Computed values

- ZnNi2AuN (P4/mmm, No. 123): DFT (r2SCAN) frequency of the lowest Γ-point optical mode (negative values denote imaginary frequencies) 80.30 cm⁻¹
- ScGaAl2N4 (Cmmm, No. 65): DFT (PBEsol) frequency of the lowest Γ-point optical mode (negative values denote imaginary frequencies) 176.2 cm⁻¹, ⟨ε_∞⟩ 7.077, polarization-averaged long-wavelength refractive index 2.660
- YNiSi (P4/nmm, No. 129): hybrid DFT (HSE06) frequency of the lowest Γ-point optical mode (negative values denote imaginary frequencies) 76.31 cm⁻¹
- HfTa2VC3 (R3m, No. 160): DFT (PBEsol) frequency of the lowest Γ-point optical mode (negative values denote imaginary frequencies) 59.16 cm⁻¹, phonon-limited basal-plane resistivity at room temperature 116.6 μΩ-cm, 300 K lattice-scattering resistivity along c 95.08 μΩ-cm, electron-phonon coupling constant λ 0.816, electron mean free path at room temperature 1.783 nm
- Ba3S2Te (P-3m1, No. 164): DFT (PBEsol) frequency of the lowest Γ-point optical mode (negative values denote imaginary frequencies) 59.69 cm⁻¹, ⟨ε_∞⟩ 5.569, κ_l,avg (300 K) 2.692 W/m-K, lattice thermal conductivity κ_⊥ (normal to c) at room temperature 2.557 W/m-K, lattice thermal conductivity in the c direction at room temperature 2.961 W/m-K, directionally averaged lattice thermal conductivity at room temperature without isotope scattering 2.708 W/m-K
- Ag2SiS3 (Cc, No. 9), uniaxial strain ∥ [010]: -3%: DFT (PBEsol) frequency of the lowest Γ-point optical mode (negative values denote imaginary frequencies) 29.57 cm⁻¹
- Sn2Pb3Se2Te3 (R3m, No. 160), uniaxial strain ∥ [1-100]: -1.6%: MACE-MPA-0 (machine-learned potential) frequency of the lowest Γ-point optical mode (negative values denote imaginary frequencies) 26.32 cm⁻¹
- Ba2Zn4Al2SiGe (Amm2, No. 38): DFT (PBEsol) frequency of the lowest Γ-point optical mode (negative values denote imaginary frequencies) 53.37 cm⁻¹
- NiAs-type AlP (P63/mmc), at 8 GPa: DFT (LDA) frequency of the lowest Γ-point optical mode (negative values denote imaginary frequencies) 225.8 cm⁻¹
- Mn2Fe3 (Fmmm, No. 69), pressurized to 3 GPa: DFT (PBEsol) frequency of the lowest Γ-point optical mode (negative values denote imaginary frequencies) -124.5 cm⁻¹
- CaTlO6Br (P312, No. 149), with the lattice vectors of CaTlO6I: DFT (PBEsol) frequency of the lowest Γ-point optical mode (negative values denote imaginary frequencies) 55.47 cm⁻¹
- In5GaP4Sb2 (C222), -0.5% uniaxial strain along [010]: DFT (PBEsol) frequency of the lowest Γ-point optical mode (negative values denote imaginary frequencies) 42.31 cm⁻¹
- platinum(IV) selenide (PtSe2) (R-3m, No. 166), pressurized to 2 GPa: r2SCAN+D3(BJ) frequency of the lowest Γ-point optical mode (negative values denote imaginary frequencies) 180.2 cm⁻¹
- HfNb2 (Cmmm, No. 65), with the lattice vectors of TaNb2: DFT (PBEsol) frequency of the lowest Γ-point optical mode (negative values denote imaginary frequencies) 78.36 cm⁻¹
- Sr4GeS5 (I4, No. 79), pressurized to 2 GPa: DFT (PBEsol) frequency of the lowest Γ-point optical mode (negative values denote imaginary frequencies) 58.80 cm⁻¹, ⟨ε_∞⟩ 6.032, polarization-averaged long-wavelength refractive index 2.456, linear birefringence (e-ray index minus o-ray index) -0.030
- TiNH (F-43m, No. 216): hybrid DFT (HSE06) (remark: doubtful) frequency of the lowest Γ-point optical mode (negative values denote imaginary frequencies) 86.57 cm⁻¹
- ZrCuGe (P4/nmm, No. 129): DFT (PBEsol) frequency of the lowest Γ-point optical mode (negative values denote imaginary frequencies) 102.6 cm⁻¹, phonon-limited basal-plane resistivity at room temperature 13.24 μΩ-cm, 300 K lattice-scattering resistivity along c 17.27 μΩ-cm, electron-phonon coupling constant λ 0.246, electron mean free path at room temperature 10.89 nm
- Zr3V2Zn (P4/mmm, No. 123), with the lattice vectors of Zr3Ti2Zn: DFT (PBEsol) frequency of the lowest Γ-point optical mode (negative values denote imaginary frequencies) 40.28 cm⁻¹
- barium metatantalate (BaTa2O6) (P-31m, No. 162): BLYP frequency of the lowest Γ-point optical mode (negative values denote imaginary frequencies) -31.48 cm⁻¹
- Na6OSI2 (Fm-3m, No. 225): DFT (PBEsol) frequency of the lowest Γ-point optical mode (negative values denote imaginary frequencies) 38.10 cm⁻¹, ⟨ε_∞⟩ 3.683, polarization-averaged long-wavelength refractive index 1.919, linear birefringence (e-ray index minus o-ray index) 0.000
- GaAsSiTe (P3m1, No. 156): SevenNet-l3i5+D3(BJ) (machine-learned potential) frequency of the lowest Γ-point optical mode (negative values denote imaginary frequencies) 56.29 cm⁻¹
- CsKLuInCl6 (R3, No. 146): PET-MAD-S 1.6 (machine-learned potential) frequency of the lowest Γ-point optical mode (negative values denote imaginary frequencies) 34.56 cm⁻¹
- Lu6Al2O (Fm-3m, No. 225): hybrid DFT (HSE06) frequency of the lowest Γ-point optical mode (negative values denote imaginary frequencies) 35.24 cm⁻¹
- Rb2ZnBr4 (I4/mmm): AM05 frequency of the lowest Γ-point optical mode (negative values denote imaginary frequencies) 36.95 cm⁻¹
- Nb2Pt (I4/mcm, No. 140), under biaxial strain of -1.6% in the (001) plane: hybrid DFT (HSE06) frequency of the lowest Γ-point optical mode (negative values denote imaginary frequencies) 99.84 cm⁻¹
- Ge4SF6 (R3), at 6 GPa: r2SCAN+D3(BJ) frequency of the lowest Γ-point optical mode (negative values denote imaginary frequencies) 68.12 cm⁻¹
- dicalcium cuprate (Ca2CuO3) (Immm, No. 71), +1.5% axial strain along [001] at fixed cross-section: DFT (PBEsol) frequency of the lowest Γ-point optical mode (negative values denote imaginary frequencies) 159.3 cm⁻¹
- Zr8Pd (I4/mmm, No. 139): MACE-MPA-0 (machine-learned potential) frequency of the lowest Γ-point optical mode (negative values denote imaginary frequencies) -44.88 cm⁻¹
- MnAlSn (Pnma), +1.6% biaxial strain in the (001) plane, other dimensions held: DFT (PBEsol) frequency of the lowest Γ-point optical mode (negative values denote imaginary frequencies) 89.15 cm⁻¹
- CrMoPd8 (P4/m, No. 83), with the lattice vectors of CrMoNi8: PET-OMat-S (machine-learned potential) frequency of the lowest Γ-point optical mode (negative values denote imaginary frequencies) 189.9 cm⁻¹
- Na2HgSiS3Te (Cm, No. 8): DFT (PBEsol) frequency of the lowest Γ-point optical mode (negative values denote imaginary frequencies) 36.46 cm⁻¹
- NbW4Mo (C2/m, No. 12), uniaxial strain ∥ [010]: -1.5%: DFT (PBEsol) frequency of the lowest Γ-point optical mode (negative values denote imaginary frequencies) 145.2 cm⁻¹